First-principles data

## amorphous SiOCN with 11% H (modelled as Si40O40N18C10H14), reaction Si-N + NH3 → Si-NH2 + H-N of one molecule with one Si-N bond, at one 1.75 Å bond picked for a low transition state and for a low product, with the attacked Si bonded to 2 O and 2 N, and the leaving N to 3 Si at angles of 125° and 126° to the bond
r²SCAN+rVV10 results
remark: this method missed its lab check on reaction energies; the glass is a bond-switching model
reaction energy relative to the gas-phase molecule and the pristine glass (negative = exothermic): -1.08 eV

## the reaction BCl* + H* → HCl* + B* on Ru(0001)
rev-vdW-DF2 results
remark: not checked against measurements
energy change of the surface reaction, each species adsorbed on its own: 1.65 eV

## reaction AlH2(iPr-amd)* → AlH(iPr-amd)* + H* on Al-terminated θ-CuAl2(001), iPr-amd: N,N'-diisopropylacetamidinate
rev-vdW-DF2 results
remark: this method puts whole depositions too far uphill
energy change of the surface reaction, each species adsorbed on its own: 0.27 eV

## dissociation of adsorbed CH3C(CH)CH3 into adsorbed CH3C(C)CH3 and H on Ni(111)
RPBE//rev-vdW-DF2 results
remark: not checked against measurements
energy change of the surface reaction, each species adsorbed on its own: -0.46 eV

## amorphous HfO2 with 6.7 OH per nm², reaction [C4H9S]* + HfCp2Cl2 → Cl* + [C4H9S]Hf(C5H5)2Cl (HfCp2Cl2 = dichlorobis(cyclopentadienyl)hafnium) at a full inhibitor layer of butanethiol (bound by BuSH + OH* → C4H9S* + H2O; 3.3 per nm²), less one molecule per cell,, 1.19 nm² cell
rev-vdW-DF2//r²SCAN+rVV10 results
remark: not checked against measurements; one patch of a glass that a learned potential made
ΔE_rxn (separated reactants → separated products): 0.49 eV

## amorphous SiO2, reaction Si-O + H2O → Si-OH + H-O of one molecule with one Si-O bond, at one 1.61 Å bond picked for a low transition state, with the attacked Si bonded to 4 O, and the leaving O to 2 Si at an angle of 132° to the bond
r²SCAN on r²SCAN+rVV10 geometries results
remark: the same calculation in r2SCAN+rVV10 missed its lab check on reaction energies; a learned potential made the glass
reaction energy relative to the gas-phase molecule and the pristine glass (negative = exothermic): -0.29 eV

## dissociation of adsorbed CH2CHCHCH2O into adsorbed CH2CHCHCHO and H on Ir(211)
optB88-vdW//rev-vdW-DF2 results
remark: not checked against measurements
energy change of the surface reaction, each species adsorbed on its own: -0.58 eV

## clean Mo(110) surface, reaction Hhfac → C5HF6O2* + H* (by C-H scission; Hhfac = hexafluoroacetylacetone (enol)), surface cell area 1.12 nm²
rev-vdW-DF2//r²SCAN+rVV10 results
remark: not checked against measurements
reaction energy with the products still adsorbed and the surface annealed, referenced to the separated reactants: -3.41 eV

## the reaction CH3* → CH2* + H* on Rh(111)
optB88-vdW//rev-vdW-DF2 results
remark: not checked against measurements
energy change of the surface reaction, each species adsorbed on its own: -0.12 eV

## AlH(CH3O)* → AlH* + CH3O* on Al-terminated Al3Ta(110)
r²SCAN+rVV10//rev-vdW-DF2 results
remark: this method puts whole depositions too far uphill
energy change of the surface reaction, each species adsorbed on its own: 0.78 eV

## clean W(110) surface, reaction SiH3(nBu) → SiH2(nBu)* + H* (SiH3(nBu) = butylsilane), surface cell area 1.13 nm²
r²SCAN+rVV10 results
remark: not checked against measurements
reaction energy with the products still adsorbed and the surface annealed, referenced to the separated reactants: -3.84 eV

## the reaction CoH(PF2)(PF3)* → CoH(PF2)* + PF3* on Al/Co-terminated CoAl(110)
RPBE//rev-vdW-DF2 results
remark: this method puts whole depositions too far uphill
energy change of the surface reaction, each species adsorbed on its own: 0.02 eV

## dissociation of adsorbed SiFCH3 into SiCH3* and F* on Si-terminated TaSi2(10-12)
RPBE//rev-vdW-DF2 results
remark: not checked against measurements
energy change of the surface reaction, each species adsorbed on its own: -0.29 eV

## Ru(0001) surface covered by disordered RuO2 with 3.8 OH/nm² (Ru native-oxide model), reaction Ru(tmm)(CO)3 → Ru(tmm)(CO)2* + CO (Ru(tmm)(CO)3 = tricarbonyl(trimethylenemethane)ruthenium) at a full inhibitor layer of aniline (bound by aniline + OH* → C6H6N* + H2O; 3.8 per nm²), less one molecule per cell,, surface cell area 1.57 nm²
optB88-vdW//r²SCAN+rVV10 results
remark: not checked against measurements; its electronic state is in doubt; one patch of a glass that a learned potential made
ΔE_rxn (separated reactants → separated products): 0.50 eV

## dissociation of adsorbed CCCH2O into adsorbed CCCHO and H on Cu(111)
r²SCAN+rVV10//rev-vdW-DF2 results
remark: not checked against measurements
energy change of the surface reaction, each species adsorbed on its own: 0.25 eV

## Si(110) (rest of the surface covered with H), reaction F* + H* → HF(g) (recombinative desorption) at two bonded surface atoms (Si-F and Ge-H), cell area 1.25 nm²
RPBE//r²SCAN+rVV10 results
remark: not checked against measurements
ΔE_rxn (to separated products): 2.26 eV
reaction energy (to the adsorbed products, before desorption): 2.28 eV
energy required to desorb the gaseous product: -0.03 eV

## SiF2I(a) → SiFI(a) + F(a) on the Si-terminated (112) face of the tetragonal polymorph of MoSi2
RPBE//rev-vdW-DF2 results
remark: not checked against measurements
energy change of the surface reaction, each species adsorbed on its own: -0.04 eV

## hydrogenated amorphous silicon carbide (SiC:H) with 42% H (modelled as Si40C44H60), reaction Si-CH3 + H2O → Si-OH + CH4 of one molecule with one Si-CH3 bond, mean over 3 typical bonds
rev-vdW-DF2 on r²SCAN+rVV10 geometries results
remark: the same calculation in r2SCAN+rVV10 missed its lab check on reaction energies; the glass is a bond-switching model
reaction energy ΔE (from the isolated molecule and bare glass, byproduct released as gas, negative if favorable): -1.19 eV

## NH-terminated TiN(111) (a full NH monolayer on the sites of the next N layer), reaction N-H* + MoO2Cl2 → N-MoOCl2(OH)*, surface cell area 0.93 nm²
rev-vdW-DF2//r²SCAN+rVV10 results
remark: not checked against measurements
reaction energy with the products still adsorbed and the surface annealed, referenced to the separated reactants: -1.08 eV

## MoO2(NH3)Cl* → MoO2Cl* + NH3* on the Mo/N-terminated β-Mo2N(001) surface
r²SCAN+rVV10//rev-vdW-DF2 results
remark: this method puts whole depositions too far uphill; the program warned about an electronic state
energy change of the surface reaction, each species adsorbed on its own: -0.03 eV

## unpassivated, adsorbate-free p(2x2) Si(100) with asymmetric surface dimers, reaction B2H6 → B2H5* + H*, surface cell area 1.18 nm²
optB88-vdW//r²SCAN+rVV10 results
remark: not checked against measurements; other bonds change too
E(adsorbed products) − E(separated reactants): -1.66 eV

## dissociation of adsorbed CH3NCH2 into adsorbed CH3NCH and H on Co(0001)
rev-vdW-DF2 results
remark: not checked against measurements
energy change of the surface reaction, each species adsorbed on its own: -0.39 eV

## amorphous TiO2 with 4.1 OH/nm², reaction O-H* + butanal → O-(butanal·H)*, surface cell area 1.46 nm²
optB88-vdW//r²SCAN+rVV10 results
remark: not checked against measurements; one patch of a glass that a learned potential made
E(adsorbed products) − E(separated reactants): -0.92 eV

## SiBr2Cl2* → SiBr2Cl* + Cl* on C49 TiSi2(021) (Si-terminated, a < c < b setting)
rev-vdW-DF2 results
remark: not checked against measurements
energy change of the surface reaction, each species adsorbed on its own: -1.25 eV